Calculated properties

When the second transition state in the aqueous cleavage of the Si-O bond of Si(OH)2F-OH by H2PO4⁻ (3 further explicit waters, etchant at 1 mol/L, associative path; at this point: Si-O breaks and H transfer) is calculated with B3LYP-D4/C-PCM, the distance between the central Si and the leaving O is 1.855 Å and the modulus of the imaginary frequency ω_i is 809 cm^-1.
We ran ωB97X-D3(BJ) on the transition state of the gas-phase ligand exchange Cu(acac)2 + SiH2I2 → Cu(acac)I + SiH2IOC(CH3)(CHC(CH3)(O)) (doublet path; acac: acetylacetonate) and found that its Si-O distance (forming bond) is 2.61 Å and its Mayer bond order (MBO) of the Si–O bond being formed is 0.10.
When the second intermediate in the aqueous cleavage of the Si-O bond of Si(OSiH3)F2-OSiH3 (a cluster model of SiO2) by OH⁻ (6 further explicit waters, etchant at 1 mol/L, associative path; at this point: adduct) is calculated with B3LYP-D4/C-PCM, the distance between the central Si and the leaving O is 1.747 Å.
We ran B3LYP-D4/C-PCM on the second intermediate in the aqueous cleavage of the Si-O bond of Si-OH at a corner of the cage Si4O6, whose other corners bear H (a cluster model of SiO2) by OH⁻ (3 further explicit waters, etchant at 1 mol/L, associative path; at this point: adduct) and found that its distance between the central Si and the leaving O is 2.241 Å.
When the second intermediate in the aqueous cleavage of the Si-O bond of Si(OH)3-OB(OH)3⁻ (a cluster model of borosilicate glass) by HF with HCl (3 further explicit waters, etchant at 1 mol/L, its parts already together, associative path; at this point: adduct) is calculated with B3LYP-D4/C-PCM, the distance between the central Si and the leaving O is 1.625 Å, the d(Si–F) of the new bond is 1.701 Å and the angle between the newly bound group and the leaving group at the reaction center is 95 degrees.
When the second intermediate in the aqueous cleavage of the Si-O bond of SiF3-OAl(OH)3⁻ (a cluster model of a silicate of Al) by HF (3 further explicit waters, etchant at 1 mol/L, associative path; at this point: adduct) is calculated with B3LYP-D4/C-PCM, the distance between the central Si and the leaving O is 1.694 Å.
We ran B3LYP-D4/C-PCM on the second transition state in the aqueous cleavage of the Si-O bond of Si(CH3)(OH)2-OSiH3 (a low-k organosilicate cluster model) by OH⁻ (4 further explicit waters, etchant at 1 mol/L, associative path; at this point: Si-O breaks) and found that its distance between the central Si and the leaving O is 2.297 Å and its modulus of the imaginary frequency ω_i is 174 cm^-1.
We ran B3LYP-D4/C-PCM on the third transition state in the aqueous cleavage of the Si-O bond of Si(OSiH3)F2-OSiH3 (a cluster model of SiO2) by HF2⁻ (6 further explicit waters, etchant at 1 mol/L, associative path; at this point: H transfer) and found that its distance between the central Si and the leaving O is 1.837 Å and its modulus of the imaginary frequency ω_i is 554 cm^-1.
We ran B3LYP-D4/C-PCM on the fourth transition state in the aqueous cleavage of the Si-O bond of SiF3-OGa(OH)2(H2O) (a cluster model of a silicate of Ga) by acid hydrolysis with H3O⁺ (3 further explicit waters, etchant at 1 mol/L, associative path; at this point: Si-O breaks and H transfer) and found that its distance between the central Si and the leaving O is 2.716 Å and its modulus of the imaginary frequency ω_i is 108 cm^-1.
When the first transition state in the aqueous cleavage of the Si-O bond of Si(OH)3-OPO(OH)2 (a cluster model of phosphosilicate glass) by H2F3⁻ (3 further explicit waters, etchant at 1 mol/L, associative path; at this point: Si-F forms and 4 H transfers) is calculated with B3LYP-D4/C-PCM, the distance between the central Si and the leaving O is 1.668 Å, the modulus of the imaginary frequency ω_i is 198 cm^-1, the Si-F distance (forming bond) is 2.141 Å and the ∠(forming bond, bond to LG) is 84 degrees.
We ran B3LYP-D4/C-PCM on the second transition state in the aqueous cleavage of the Si-O bond of Si(CH3)(OH)2-OH (a cluster model of a low-k organosilicate) by water (3 further explicit waters, in pure water, associative path; at this point: Si-O breaks and 2 H transfers) and found that its distance between the central Si and the leaving O is 1.854 Å and its modulus of the imaginary frequency ω_i is 718 cm^-1.
When the first transition state in the aqueous cleavage of the Si-O bond of SiF3-OTi(OH)3 (a cluster model of a silicate of Ti) by HF with H3O⁺ (3 further explicit waters, etchant at 1 mol/L, its parts already together, associative path; at this point: Si-F forms and 2 H transfers) is calculated with B3LYP-D4/C-PCM, the distance between the central Si and the leaving O is 1.596 Å, the modulus of the imaginary frequency ω_i is 279 cm^-1, the Si-F distance (forming bond) is 2.217 Å and the ∠(forming bond, bond to LG) is 84 degrees.
When the second intermediate in the aqueous cleavage of the Si-O bond of Si(OSiH3)(OH)2-OSiH3 (a cluster model of SiO2) by HF2⁻ (4 further explicit waters, etchant at 1 mol/L, associative path; at this point: adduct) is calculated with B3LYP-D4/C-PCM, the distance between the central Si and the leaving O is 1.875 Å, the d(Si–F) of the new bond is 1.707 Å and the angle between the newly bound group and the leaving group at the reaction center is 178 degrees.